According to r²SCAN+rVV10, a single Zn adatom on Al(111) has a distance to the nearest Al atom (at its lowest site) of 2.61 Å, a height above the clean surface's outermost atom (at its lowest site) of 1.99 Å, a magnitude of its Hirshfeld spin moment (at its lowest site) of 0.00 μB and an energy in the hcp hollow less that in the fcc hollow of -0.038 eV.